r2SCAN+rVV10 gives RuCp2 adsorbed on β-Si3N4(0001) with 6.0 OH and 6.0 NH per nm² (molecular adsorbate, areal density 0.67 nm⁻²) (remark: not checked against measurements; the surface is metastable, as it has a lower form) a ΔE_ads (negative means binding) of -0.64 eV. r2SCAN+rVV10 predicts that the reaction Si-OH + H2O → Si-OH + H2O of one molecule with one Si-OH bond in amorphous SiO2 with one OH group to six Si (modelled as Si36O75H6) (at one 1.62 Å bond picked for a low product, with the attacked Si bonded to 4 O, and the leaving O to 1 H and 1 Si at an angle of 116° to the bond) (remark: this method missed its lab check on reaction energies; the glass is a bond-switching model; an exchange, so it measures only a rearrangement of the glass) has an energy of reaction (referenced to the free gas and pristine glass, with the byproduct desorbed to the gas phase, negative when favorable) of -0.05 eV. r2SCAN predicts that a C self-interstitial in 4H-SiC in P6₃mc, #186 (total magnetization (μB): 0 for q = +2, 1 for q = +1) (remark: such energies were too low in their lab check) has an Eem for electron capture at q = +2 (vertical, if radiative) of 1.50 eV, a Franck-Condon photoionization energy for electron release from charge +1 of 2.44 eV, a vertical luminescence energy for valence-band hole capture, initial defect charge +1 of 0.17 eV and a vertical photoionisation energy for hole release from charge state +2 of 1.10 eV. r2SCAN gives trigonal SiO₂ in P3₁21, #152 (α-quartz-type, under isotropic tensile stress) (remark: the structure may change to another form before the highest stress) a mean stress σm in hydrostatic tension at 10% mean normal strain of 22.2 GPa, a mean stress σm in hydrostatic tension at 12% mean normal strain of 25.8 GPa, a mean stress σm in hydrostatic tension at 14% mean normal strain of 28.4 GPa, a mean stress σm in hydrostatic tension at 16% mean normal strain of 30.2 GPa, a mean stress σm in hydrostatic tension at 18% mean normal strain of 31.3 GPa and a mean stress σm in hydrostatic tension at 18.5% mean normal strain of 31.5 GPa. rev-vdW-DF2//r2SCAN+rVV10 gives the reaction Hf* + 4 F* + 2 HNMe2(g) → Hf vacancy + HfF2(NMe2)2(g) + 2 HF(g) at a top Hf atom (originally bonded to 6 F) on amorphous HfF4 (1.39 nm² cell) (remark: r2SCAN+rVV10 missed its lab check on which materials etch; one site of one small amorphous model) an overall reaction energy per atom removed of 4.39 eV. PBE0-D3(BJ)//ωB97X-D3(BJ) predicts that the gas-phase dissociative electron attachment e⁻ + SnMe2(OH)2 → SnMe2(OH) + OH⁻ (remark: not checked against measurements) has a thermochemical threshold at 0 K of 2.32 eV. optB88-vdW//rev-vdW-DF2 predicts that *CHCOH → *CCOH + *H over Cu(111) (remark: the same calculation in rev-vdW-DF2 missed its lab check) has an activation energy from the adsorbed reactant of 1.81 eV and an ETS − E(gas-phase reactant) of -0.05 eV. r2SCAN predicts that a Ga atom (bonded to 4 O; 3.71 Å from the defect) at interstitial H (charge -1; as H on metal; nearest metals Ga at 1.8 Å, In at 2.0 Å, Ga at 2.8 Å, Ga at 3.0 Å and Ga at 3.2 Å) in In-Ga-Zn oxide (amorphous, 2:3:1 metal atomic ratio) (remark: such values missed their lab check; a learned potential made the glass; usually not the lowest form at this charge) has a ⁷¹Ga NMR quadrupolar coupling parameter C_Q of 13.4 MHz and a quadrupolar asymmetry parameter ηQ of 0.74. r2SCAN+rVV10 predicts that wurtzite Al0.67Sc0.33N with La on 16.7% of the cation sites ((0001) film at 0% biaxial strain, one quasi-random Al24Sc16La8N48 cell, uniform polarization reversal through the layered hexagonal structure) (remark: this method missed its lab check; real films switch at far lower fields) has an intrinsic switching field from the maximum slope of the energy path, forward of 25.4 MV/cm and an intrinsic coercive field for backward switching, from the steepest slope of the energy path of 24.0 MV/cm. r2SCAN-D4//ωB97X-D3(BJ) predicts that dissociative electron attachment to gas-phase TaOF₂ yielding TaOF⁻ + F (remark: not checked against measurements) has a thermochemical threshold at 0 K of 5.25 eV. r2SCAN+rVV10 gives Ta(NtBu)(NEtMe)3 adsorbed on hydroxylated α-Al2O3(0001), with 15.3 bridging OH per nm² (molecular adsorbate, areal density 0.73 nm⁻²) a shortest hydrogen bond donated by surface O-H groups, H···N distance of 2.33 Å, a largest change in Ta–N bond distance upon adsorption of 0.028 Å and a largest change in C–H bond distance upon adsorption of -0.010 Å. PBEsol gives a 4-atom Cu cluster on bare TiN(100) (lowest form found, unreacted with the surface) (remark: the same calculation in r2SCAN+rVV10 missed its lab check) a cluster binding energy per atom vs. separated adatoms on the surface (positive = bound) of 0.89 eV, an adatom detachment energy (one atom, final state an isolated adatom) of 1.42 eV, an energy per atom relative to the bulk metal of 1.26 eV, an E_bind per atom, free-atom reference (positive = stable) of 2.82 eV and a binding energy relative to separate adsorbed clusters of 2 and 2 atoms (positive if bound) of 1.23 eV. r2SCAN predicts that an O atom (bonded to 3 Ga and 1 Zn; 3.10 Å from the defect) at interstitial H (charge -1; as H on metal; nearest metals Zn at 1.6 Å, Ga at 1.8 Å, Ga at 2.7 Å, Ga at 3.4 Å and Ga at 3.4 Å) in In-Ga-Zn oxide (amorphous, 1:4:1 metal atomic ratio) (remark: not checked against measurements; a learned potential made the glass; usually not the lowest form at this charge; without the cell's charged background, about 0.2 eV higher per unit of positive charge; with the core hole its sign may differ) has an initial-state contribution to the O 1s binding energy shift from the average over O atoms in the defect-free film of 0.09 eV and a change in the atom's initial-state O 1s binding energy on introducing the defect of -0.16 eV. rev-vdW-DF2 with spin-orbit coupling predicts that a parallel bilayer of PtSe2 on SnS2 in AbC AbC stacking (sites lettered from the bottom, anions in capitals, strained to a common lattice) (remark: not checked against measurements) has a calculated VBM–CBM gap of 0.2 eV. PBE0-D3(BJ)//ωB97X-D3(BJ) predicts that the gas-phase dissociative ionization e⁻ + Zr(NEt2) → Zr⁺ + NEt2 + 2 e⁻ (remark: not checked against measurements; a ground state's spin is unsure; an atom's spin-orbit lowering may be too small) has a thermochemical threshold at 0 K of 9.78 eV. r2SCAN+rVV10 predicts that wurtzite AlN co-doped with Ca (8.33% of cation sites) and Hf (8.33% of cation sites) ((0001) film, -2% epitaxial strain, one Al₄₀Ca₄Hf₄N₄₈ SQS supercell) has an average AIM (Bader) charge of Al of 2.50 e, an average AIM (Bader) charge of Ca of 1.42 e, an average AIM (Bader) charge of Hf of 2.32 e and an average AIM (Bader) charge of N of -2.39 e.